Compound  Symmetry  Case  Method  Volume [Å³/atom]
Si2GeSn  P3m1  +1.2% biaxial strain in the (10-10) plane  GFN1-xTB (tight binding)  25.5
orthorhombic KLaCrO4  Cmmm, no. 65  Amm2-type order, 67% pairs of dissimilar atoms  CHGNet 0.3.0 (machine-learned potential)  13.8
orthorhombic In3Ga2N3As2  Imm2, no. 44  -  PET-OMat-S (machine-learned potential)  18.6
trigonal Al5BN6  P3m1, no. 156  -  LAK  9.8